Computed values

| Compound | Case | Method | Remark | Result |
|---|---|---|---|---|
| amorphous InGaZnO4 of low density (5.53 g/cm³) | O atom (neighbours Ga at 2.12 Å (which has 5 O), In at 2.12 Å (6 O), In at 2.17 Å (5 O), In at 2.18 Å (4 O); 3.75 Å from the defect) at an O vacancy holding one H (charge 0; as H on metal; the missing O was bonded to 4 In; nearest metals In at 2.1 Å, In at 2.2 Å, In at 2.6 Å, In at 2.7 Å and Ga at 3.6 Å) | DFT (r2SCAN) | a learned potential made the glass; this form is never the stable one in HSE06 | net s spin on the atom (in its PAW sphere) 0.004 electrons; net p spin on the atom (in its PAW sphere) 0.053 electrons |
| amorphous Ga-Zn oxide (Ga:Zn = 5:1) | Ga atom (neighbours O at 1.83, 1.85 and 1.95 Å; nearest metal Ga at 3.02 Å; 1.55 Å from the defect) with the most spin in its sphere at an O vacancy (charge +1; the missing O was bonded to 3 Ga and 1 Zn; nearest metals Ga at 1.6 Å, Zn at 2.2 Å, Ga at 2.5 Å, Ga at 2.5 Å and Ga at 3.2 Å) | HSE06 on r²SCAN geometries | a learned potential made the glass; this form is never the stable one in HSE06 | net s spin on the atom (in its PAW sphere) 0.177 electrons; net p spin on the atom (in its PAW sphere) 0.127 electrons; net d spin on the atom (in its PAW sphere) 0.004 electrons |